DFT results

| compound | case | theory | remark | result |
|---|---|---|---|---|
| Al solute at the Σ5(310)[001] STGB in fcc Ir | solute concentration at the boundary of 1 atom/0.94 nm² | RPBE | the same calculation in r2SCAN missed its lab check | segregation energy from a substitutional site in bulk Ir (negative if bound) (most stable site) -0.19 eV |
| chlorine at the coincidence-lattice interface of iridium (111) with the nitrogen-terminated (111) face of TiN | substitutional on Ir (1.2 Å from the interface plane, one solute per 1.02 nm²), 16:13 commensurate cells, misorientation 13.9°, TiN strains 0.8% and 0.8% | r2SCAN | not checked against measurements; an idealized interface, with no sites tried inside the TiN; the solute relaxes over 1 Å off that site | segregation energy from a substitutional site in bulk Ir (negative if bound) -2.99 eV |